Simulation summary

crystal  functional  remark  D_0 [eV]
gas-phase SiClI fragmenting into SiI and atomic chlorine  CCSD(T)//ωB97X-D3(BJ)  not checked against measurements  4.24